Simulation summary

When monoclinic AlNdGe2O7 in P21/c, monoclinic is calculated with r2SCAN shifted to the HSE06 gap (remark: 4f levels left out), the lowest photon energy with direct absorption coefficient α_dir ≥ 1 μm⁻¹ is 5.80 eV, the calculated absorption threshold measured from the band-gap energy is 0.43 eV, the lowest photon energy with direct absorption coefficient α_dir ≥ 10 μm⁻¹ is 6.63 eV, the direct absorption coefficient at 589 nm is 0.00 per μm and the limiting efficiency of a 0.5-micrometre-thick solar cell based on the direct absorption spectrum is 0.0 %.
When rhombohedral AmFrS2 in R-3m, rhombohedral is calculated with r2SCAN+rVV10, the electric field gradient V_zz at Fr is -40.8 ×10²¹ V/m², the (V_xx − V_yy)/V_zz at the Fr site is 0.00, the electric field gradient V_zz at S is 1.05 ×10²¹ V/m², the (V_xx − V_yy)/V_zz at the S site is 0.00, the S quadrupolar coupling constant C_Q (absolute value) is 1.76 MHz and the S NQR frequency ν_NQR (highest line) is 0.882 MHz.
When orthorhombic IrCo3 in Pmmm, orthorhombic is calculated with DFT-r2SCAN, the ε_2 at 3 eV excluding the intraband (Drude) term is 19 and the ε_2 at 5 eV excluding the intraband (Drude) term is 6.0.
When hexagonal Co5Gd in P6/mmm, hexagonal is calculated with DFT-r2SCAN, the ρ is 9.02 g/cm³. As measured, it has a density of 8.828 g/cm³ (CaCu5 type, X-ray density).